Calculated properties

compound, symmetry, case, method, result
trigonal Zr3CuAl3Si2, #157, "In at the Al position (In_{Al}), 1 out of 9", PBEsol, DOS within ~0.4 eV of EF 0.418 states/eV per atom
tetragonal La2NiGa10, #139, "neutral vacant Ga site (Va_{Ga}) (site 1 of 4), 26-atom supercell", r2SCAN+SOC, DOS within ~0.4 eV of EF 0.299 states/eV per atom
monoclinic Zr3Ta2Ti3Si8, #6, "neutral vacant Ta site (Va_{Ta}) (site 2 of 2), 32-atom supercell", r2SCAN-L, DOS within ~0.4 eV of EF 0.427 states/eV per atom
orthorhombic ScCoSn4, #69, "neutral vacant Sn site (Va_{Sn}) (site 1 of 2), 24-atom supercell", r²SCAN, DOS within ~0.4 eV of EF 0.531 states/eV per atom
cubic CaYIr4, #216, -, r²SCAN, DOS within ~0.4 eV of EF 0.749 states/eV per atom
orthorhombic VPt5Ni6, #71, -, r²SCAN, DOS within ~0.4 eV of EF 1.277 states/eV per atom; polycrystalline shear modulus in the Voigt-Reuss-Hill approximation 90.48 GPa; aggregate Young's modulus Y (VRH) 242.1 GPa; VRH Poisson's ratio 0.338; longitudinal sound velocity vl (polycrystalline) 4.958 km/s; vt (polycrystal) 2.455 km/s
tetragonal Ca4MgAg, #123, -, optB88-vdW, DOS within ~0.4 eV of EF 0.920 states/eV per atom
rhombohedral Hf2ZrC2, #166, "N at the C position (N_{C}), 1 out of 14", vdW-DF-cx, DOS within ~0.4 eV of EF 0.493 states/eV per atom
rhombohedral ReAgF6, #148, -, r²SCAN, DOS within ~0.4 eV of EF 0.472 states/eV per atom; spin polarisation near the Fermi level 100 %
tetragonal CaRuFeSi2, #119, "Ni at the Fe position (Ni_{Fe}), 1 out of 5", r²SCAN, DOS within ~0.4 eV of EF 0.458 states/eV per atom; spin polarisation near the Fermi level -20.96 %; total magnetic moment per cell 8.342 μ_B; largest local magnetic moment (spin contribution) 2.369 μ_B
monoclinic TiWMo2Se4Te4, #8, -, rev-vdW-DF2, DOS within ~0.4 eV of EF 0.436 states/eV per atom; mixing energy relative to WMoSe2Te2 and TiMoSe2Te2 in the C2/m structure 0.742 meV/atom
tetragonal Pt9Cu2In, #123, -, AM05, DOS within ~0.4 eV of EF 0.853 states/eV per atom
In2Al, C2/c, "Ga substituting for Al, 1 in 8", TASK, DOS within ~0.4 eV of EF 0.364 states/eV per atom
tetragonal SrMg2In9, #123, -, LDA, DOS within ~0.4 eV of EF 0.468 states/eV per atom
monoclinic Hf4Ni3Au, #6, -, HSE06, DOS within ~0.4 eV of EF 0.483 states/eV per atom
tetragonal YHfPt6, #123, "neutral vacant Y site (Va_{Y}), 32-atom supercell", AM05, DOS within ~0.4 eV of EF 0.648 states/eV per atom